Computed values

Crystal; Space group; Functional; Remark; Highest zone-center phonon [cm⁻¹]
trigonal GaInPSb; P3m1; DFT (LDA); without LO-TO splitting; 341
Al2PAs; P3m1; DFT (r2SCAN); without LO-TO splitting; 418